Computed values

orthorhombic Ge1 Ta1 V1 (Fmmm, no. 69) | vdW-DF-C09 | density of electronic states g(E) within roughly 0.2 eV on either side of the Fermi level: 0.883 states/eV per atom
orthorhombic W2C (ditungsten carbide) (Pnnm, no. 58) | DFT-HSE06 | density of electronic states g(E) within roughly 0.2 eV on either side of the Fermi level: 0.389 states/eV per atom
tetragonal Nb3 Ti1 (P4/nmm, no. 129) | DFT-PBEsol | density of electronic states g(E) within roughly 0.2 eV on either side of the Fermi level: 1.702 states/eV per atom
hexagonal C2 Hf1 (P6/mmm, no. 191), on the lattice of HfB2 | rMS-RPBEl | density of electronic states g(E) within roughly 0.2 eV on either side of the Fermi level: 0.305 states/eV per atom | average electron speed at the Fermi level: 8.373 10⁵ m/s
trigonal Nb1 S2 Se4 Sn2 (P3m1, no. 156) | MS-B86bl | density of electronic states g(E) within roughly 0.2 eV on either side of the Fermi level: 0.320 states/eV per atom
BaRh2Mg3 (P6/mmm) | DFT-HSE06 | density of electronic states g(E) within roughly 0.2 eV on either side of the Fermi level: 0.316 states/eV per atom | G_VRH: 25.29 GPa | Young's modulus (Voigt–Reuss–Hill average): 66.64 GPa | elastic tensor component C11: 80.91 GPa | elastic tensor component C12: 45.20 GPa | elastic tensor component C13: 49.03 GPa
La2Ag4ZnIn3 (Amm2), +4.5% shear strain between [100] and [010] | HSE12 (remark: doubtful) | density of electronic states g(E) within roughly 0.2 eV on either side of the Fermi level: 0.462 states/eV per atom
tetragonal Mo1 Ta2 W2 (I4mm, no. 107) | DFT (LDA) | density of electronic states g(E) within roughly 0.2 eV on either side of the Fermi level: 0.510 states/eV per atom
cubic Mo1 Nb2 Ru1 (Fm-3m, no. 225) | DFT-PBEsol | density of electronic states g(E) within roughly 0.2 eV on either side of the Fermi level: 0.524 states/eV per atom | average electron speed at the Fermi level: 3.640 10⁵ m/s | G_VRH: 109.7 GPa | Young's modulus (Voigt–Reuss–Hill average): 286.9 GPa | elastic tensor component C11: 457.5 GPa | elastic tensor component C12: 144.5 GPa
tetragonal Cd1 Ga1 Zr4 (I422, no. 97) | OFR2 | density of electronic states g(E) within roughly 0.2 eV on either side of the Fermi level: 1.144 states/eV per atom
tetragonal In1 Pt1 Zn2 (I-4m2, no. 119) | DFT-r2SCAN | density of electronic states g(E) within roughly 0.2 eV on either side of the Fermi level: 0.155 states/eV per atom | average electron speed at the Fermi level: 12.16 10⁵ m/s | direction-averaged ω_p: 6.433 eV | in-plane Drude plasma frequency: 7.004 eV | c-axis unscreened plasma energy: 5.103 eV | (ρλ)_avg over directions: 15.36 10⁻¹⁶ Ω m²
eta-AuSn4 (Ccce, no. 68), +1.6% uniaxial strain along [001] | DFT-HSE06 | density of electronic states g(E) within roughly 0.2 eV on either side of the Fermi level: 0.395 states/eV per atom | strain energy per atom: 1.319 meV/atom | uniaxial tensile stress (negative in compression): 1.103 GPa
rhombohedral Al3 Ir1 Mg2 (R-3m, no. 166) | vdW-DF3-opt2 | density of electronic states g(E) within roughly 0.2 eV on either side of the Fermi level: 0.348 states/eV per atom
AgMgBi (C2/m) | AM05 | density of electronic states g(E) within roughly 0.2 eV on either side of the Fermi level: 0.136 states/eV per atom
tetragonal Ge1 Hf2 Sb2 Si1 (P-4m2, no. 115) | r²SCAN+D3(BJ) | density of electronic states g(E) within roughly 0.2 eV on either side of the Fermi level: 0.307 states/eV per atom
TiAu2Zn (P4/mmm), on the lattice of ScAu2Zn | DFT (LDA) | density of electronic states g(E) within roughly 0.2 eV on either side of the Fermi level: 0.861 states/eV per atom | average electron speed at the Fermi level: 3.636 10⁵ m/s | spin polarization near E_F: 17.25 % | maximum site-projected spin moment: 0.486 μ_B